zinc-blende BePo; PET-MAD-S 1.6 (machine-learned potential); bulk modulus 48 GPa
ZrS3 in P21/m, Pb dopant on a Zr site (Pb(Zr)), 1 in 8; HSE06+D3(BJ); theoretical gap between filled and empty levels 0.853 eV; net spin moment of the cell 2 μB; largest spin moment on one atom 0.252 μB
MgV4O10 in P-1, neutral missing O atom (Va(O)) (site 3 of 5), 30-atom cell, from the pure elements; PBEsol; defect formation energy 4.78 eV
Hf2PdAu3 in P4mm; PBEsol; elastic constant C33 340.1 GPa; elastic constant C44 76.72 GPa; Poisson's ratio (Hill average) 0.343
TiSnPtSe6 in P312, sheet, 2 layers; rVV10; hole mass (harmonic mean over directions) 0.257 m_e
La2NiRuO6 in P21/c, (010) surface, 8.5 Å film; PBEsol (remark: doubtful); surface energy 1.26 J/m²
(1 0 1)-oriented η-Mn3N2 surface in I4/mmm, 8.2 Å film; PBEsol+DMFT (remark: not the ground state); largest lasting moment of a d shell in the paramagnet 4.594 μB; largest instantaneous moment of a d shell 4.642 μB
ScCo2ZnGe2 in P-3m1; HSE06; density of states within about 0.2 eV of the Fermi level 0.377 states/eV per atom
Mg2Ga in R32, (10-10) surface, 7.7 Å film; HSE06; density of states within about 0.2 eV of the Fermi level 0.310 states/eV per atom
LiCu3ZrSe4 in P-43m; HSE06; theoretical band gap 2.70 eV
double perovskite Ba2InTaO6, Ca dopant on a Ba site (Ca(Ba)), 25% Ca; GW (G₀W₀@PBEsol); theoretical widest gap near the Fermi level 5.801 eV; theoretical gap between filled and empty levels 5.801 eV
(1 0 0)-oriented LaRhGe surface in I41md, 8.7 Å film; PBEsol; surface energy 1.22 J/m²